DFT-r2SCAN predicts that interfacial O in the Ir(111)/Ti-TiN(111) coincidence interface (Ti-terminated TiN) (interfacial solute density of one atom per 1.02 nm², 16:13 surface cells in coincidence at 13.9°, TiN side strained by 0.8% and 0.8%) (remark: not checked against measurements; an idealized interface, with no sites tried inside the TiN; the conductor would break within itself first) has a free-surface segregation energy from a substitutional site in bulk Ir (negative if bound) (solute on the TiN fracture surface) of -7.46 eV.

DFT-r2SCAN predicts that F at the Ir(111)/3C-SiC(111) coincidence interface with Si-terminated SiC (interfacial solute density of one atom per 0.77 nm², 4:3 surface cells in coincidence at 30°, SiC side strained by 1.9% and 1.9%) (remark: not checked against measurements; an idealized interface, with no sites tried inside the SiC; the conductor would break within itself first) has a free-surface segregation energy from a substitutional site in bulk Ir (negative if bound) (solute on the Ir fracture surface) of -4.35 eV.

DFT-r2SCAN predicts that the F-decorated coherent Ir(111)/Ru(0001) interface (1 solute per 0.77 nm², 1:1 surface unit cell match, twist angle 0°, Ru strain 0.5% and 0.5%) (remark: not checked against measurements; an idealized interface, with no sites tried inside the Ru; the conductor would break within itself first) has a free-surface segregation energy from a substitutional site in bulk Ir (negative if bound) (solute on the Ru fracture surface) of -5.02 eV.

DFT-r2SCAN gives O segregated at the Σ9 (221)[1-10] symmetric tilt grain boundary in fcc Ir (one impurity atom per 0.89 nm²) (remark: not checked against measurements) a free-surface segregation energy from a substitutional site in bulk Ir (negative if bound) (solute at its most stable site on either fracture surface) of -4.30 eV.

DFT-r2SCAN predicts that phosphorus at the coincidence-lattice interface of iridium (111) with the tantalum-terminated (0001) face of WC-type TaN (interfacial solute density of one atom per 1.02 nm², 16:13 surface cells in coincidence at 13.9°, TaN side strained by 2.7% and 2.7%) (remark: not checked against measurements; an idealized interface, with no sites tried inside the TaN; the host has moments that may be an artifact; the conductor would break within itself first) has a free-surface segregation energy from a substitutional site in bulk Ir (negative if bound) (solute on the TaN fracture surface) of -4.09 eV.

r2SCAN+rVV10 gives F at the coincidence interface of Ir(111) with two sheets of graphene (one solute atom per 0.83 nm², matched at 13:16 surface cells, rotated by 13.9°, graphene strained by -0.5% and -0.5%) (remark: not checked against measurements; an idealized interface, with no sites tried inside the graphene) a free-surface segregation energy from a substitutional site in bulk Ir (negative if bound) (solute on the graphene fracture surface) of -2.50 eV.

DFT-r2SCAN gives O at the coincidence interface of Ir(111) with Al-terminated α-Al2O3(0001) (one solute atom per 0.77 nm², matched at 3:1 surface cells, rotated by 30°, Al2O3 strained by -1.1% and -1.1%) (remark: not checked against measurements; an idealized interface, with no sites tried inside the Al2O3; the cell's two interfaces act on each other across the thin layer) a free-surface segregation energy from a substitutional site in bulk Ir (negative if bound) (solute on the Ir fracture surface) of -3.75 eV.

DFT-r2SCAN gives Co at the Ir(111)/α-quartz SiO₂(0001) coincidence interface with O-terminated SiO₂ (interfacial solute density of one atom per 0.83 nm², 13:4 surface cells in coincidence at 13.9°, SiO₂ side strained by -0.4% and -0.4%) (remark: not checked against measurements; an idealized interface, with no sites tried inside the SiO2; the partner has distorted; the fracture surfaces are metastable; the bare oxygen-rich face may have a lower form) a free-surface segregation energy from a substitutional site in bulk Ir (negative if bound) (solute on the Ir fracture surface) of -0.38 eV.